Calculated properties

Calculations on alpha-Si3N4 (+1.5% biaxial strain in the (0001) plane) with DFT (PBEsol) (remark: doubtful) yield a reciprocal of the direction-averaged inverse hole effective mass of 1.293 m_e. Calculations on tetragonal ordered Mg0.5Zn0.5SnO2 (P4mm) (on the lattice of CdSn2ZnO4) with PBE+D3(BJ) (remark: doubtful) yield a reciprocal of the direction-averaged inverse hole effective mass of 1.086 m_e. With mBJ, we obtain for orthorhombic ordered Sn0.25Ge0.5Si0.25O2 (Pmmm) a reciprocal of the direction-averaged inverse hole effective mass of 1.752 m_e. Calculations on rhombohedral ordered MgS0.6Se0.2Te0.2 (R3m) with DFT (PBE) yield a reciprocal of the direction-averaged inverse hole effective mass of 0.471 m_e.